First-principles data

With r2SCAN, we obtain for SrCu3Ge4O12 (space group Im-3) a volume per atom of 9.6 Å^3/atom.
Calculations on ZnAu₂Mg₃ (space group Cmmm) (-3% uniaxial strain along [010]) with r2SCAN yield a volume per atom of 17.1 Å^3/atom.